First-principles data

CH3CH(CH3)OH adsorbed on Ru(0001) with a precoverage of 4.9 C2H5 nm⁻², slab area 1.02 × 10⁻¹⁴ cm² per cell by optB88-vdW//rev-vdW-DF2 (remark: the same calculation in rev-vdW-DF2 missed its lab check on clean surfaces; the layer has a lower arrangement that the search missed; the search may have missed a lower arrangement of the layer) => binding energy to the surface (negative if bound) -0.70 eV, change in adsorption energy relative to the clean surface (positive = weaker binding) 0.26 eV
Al(CH3CH(CH2)CH3)3 adsorbed on Al-terminated θ-CuAl2(001) precovered with 1.1 iPr-amd per nm², 1.83 nm² cell, iPr-amd: N,N'-diisopropylacetamidinate by optB88-vdW//rev-vdW-DF2 (remark: the same calculation in rev-vdW-DF2 missed its lab check on clean surfaces; an adsorbed state may be short-lived) => binding energy to the surface (negative if bound) -1.21 eV
RuCp2 adsorbed on bare amorphous HfO2, molecular adsorption, coverage 0.84 nm⁻² by RPBE-D3//r²SCAN+rVV10 (remark: not checked against measurements; one small patch, and a learned potential made the glass) => ΔE_ads (negative means binding) -0.89 eV
Mo(C6H6)2 on clean Mo(110), molecular adsorption, coverage 0.89 nm⁻² by vdW-DF2 (remark: the same calculation in r2SCAN+rVV10 missed its lab check; partly dissociated, with a bond stretched by over 18%) => ΔE_ads (negative means binding) -2.02 eV